Computed values

InSbTe3 (R3m) by DFT-HSE06 => calculated band gap 0.30 eV
Rb3Ca2I2Cl5 (I4/mmm) by DFT-HSE06 => calculated band gap 5.27 eV
NaRhSeS (R3m) by DFT-r2SCAN => calculated band gap 0.96 eV
Yb5Re2O12 (C2/m) by DFT-r2SCAN => calculated band gap 0.00 eV